Q: What does DFT-PBEsol give for a 180° domain wall lying on (11-20) in R3c LiTaO3 (Y-wall, +2% biaxial strain in the plane normal to the polar axis)?
A: The wall width 2ξ of a tanh profile is 2.9 angstrom.

Task: estimate the DFT-PBEsol result for the 180° domain wall on (100) in tetragonal BaTiO3 (at -2% biaxial strain across the polar axis) (remark: the same calculation in r2SCAN+rVV10 missed its lab check).
Answer: wall width 2ξ of a tanh profile 2.2 angstrom